Computed values

1. diamond cubic Si (Fd-3m, No. 227), Ga_Si-Sn_Si complex, charge 0, spin 1/2, about C3v symmetry, nucleus: Ga with 3 Si at 2.36 to 2.37 Å and 1 Sn at 2.66 Å, part of the defect, 2.66 Å from the atom with the most spin: PBEsol on HSE06 geometries (remark: probably depends on the cell's size) net spin on the atom (in its Voronoi cell) 0.079 electrons